According to transition-state theory on optB88-vdW//r²SCAN+rVV10 (no better than guessing on published processes), the initial uptake of MoCl5 after the inhibitor 3-hexyne (100 Pa; a full layer wherever it stays) on clean molybdenum (110) versus OH-terminated amorphous HfO2 (6.7 OH/nm²) (precursor at 10 Pa) (remark: r2SCAN+rVV10 missed its lab check on sticking probabilities; first steps on ideal surfaces, not a film's selectivity; one patch of a glass that a learned potential made; this approach missed its lab check on selectivity; uptake on HfO2 may be too high; uptake on Mo(110) is rough) has a lg of the substrate-to-substrate uptake rate ratio, Mo(110) divided by HfO2, T = 250 °C of -0.8.